DFT results

According to HSE12s+SOC, the point defect Nb_Au in purple plague (AuAl2) (Fm-3m) (1 of 8 replaced) has a DOS within ~0.4 eV of E_F of 0.258 states/eV per atom.

At the HISS level, the (11-20) surface of corundum-type V2O3 (R-3c) (9.5 Å film) (remark: doubtful: it includes the strain energy of another functional's geometry) shows a γ_surf of 1.79 J/m².

At the r²SCAN+D4 level, a nanosheet of triclinic Bi3Sb3S2Te7 (P1) (1-layer slab) shows a conduction-band effective mass of 0.27 m_0.

At the PBEsol level, the point defect Y_Hf in a sheet of HfTeSe4 (16.7% Y substitution) shows a calculated widest band gap in the vicinity of the Fermi level of 1.111 eV and a calculated energy separation between the highest filled and lowest empty states of 0.000 eV.

At the PBEsol level, the neutral point defect V_Pt (7-fold site) in monoclinic Ca3Pt7Al2 (C2/m) (36-atom host supercell, chemical potentials taken from the elemental phases) shows a formation enthalpy of 2.36 eV.

According to MACE-MPA-0 (machine-learned potential), the neutral point defect Al_Nb (5-fold site) in monoclinic ScAlNb2O8 (Cm) (36-atom host supercell, chemical potentials taken from the elemental phases) has a formation enthalpy of 3.40 eV.

At the PBEsol level, the (010) surface of CaAgGe2 (P21/m) (8.5 Å film) shows a DOS within ~0.2 eV of E_F of 0.453 states/eV per atom.

According to SevenNet-l3i5 (machine-learned potential), the point defect Ti_Ga (site 1 of 2) in monoclinic SrGa4O7 (C2/c) (1 of 8 replaced) has a substitution energy E_sub of -2.22 eV.

At the PBEsol level, the point defect Zr_Hf in cubic HfPd3 (Pm-3m) (1 of 8 replaced) (remark: doubtful: the average over energy may be far from the value at the Fermi level itself, and can even change the other way) shows a DOS within ~0.4 eV of E_F of 0.586 states/eV per atom.

According to BEEF-vdW, rhombohedral KErTe2 (R-3m) (remark: doubtful) has a DOS within ~0.2 eV of E_F of 1.800 states/eV per atom.

At the r²SCAN+D3(BJ)-ATM level, a (100) slab of tetragonal ThNCl (P4/nmm) (film 12.1 angstroms in thickness) shows an ionization energy of 4.66 eV.

At the PBEsol level, a (100) slab of orthorhombic CsLi2Sb (Pmmn) (film 14.3 angstroms in thickness) shows an ionization energy of 3.48 eV.

At the LDA level, the point defect Ga_Sn in monoclinic Mg2SnZnO4 (Pm) (1 of 4 replaced) (remark: doubtful: it includes the strain energy of another functional's geometry) shows a substitution energy E_sub of -0.32 eV.

According to HSE12s+SOC, a (001) slab of orthorhombic TaCuGe (Pnma) (film 11.1 angstroms in thickness) has a DOS within ~0.2 eV of E_F of 0.356 states/eV per atom.

According to MS0, a (11-20) slab of rhombohedral Ag6Al (R-3) (film 11.3 angstroms in thickness) has a work function φ of 4.17 eV.

According to r2SCAN, the neutral point defect Co_V in cubic ZrVCo4 (F-43m) (24-atom host supercell, chemical potentials taken from the elemental phases) has a formation enthalpy of -0.15 eV.